First-principles data

Calculations on Re on Mg's site in MgO (space group Fm-3m) (charge +3, spin 1, about D4h symmetry, nucleus: Mg with 6 O at 2.03 to 2.19 Å, 3.06 Å from the atom with the most spin, mean of 8 alike) with PBEsol on HSE06 geometries (remark: the isotropic part lacks core polarization) yield an isotropic HFCC of magnesium-25 of -1.54 MHz and an anisotropic ²⁵Mg hyperfine coupling constant b (A∥ = a + 2b) of -0.21 MHz.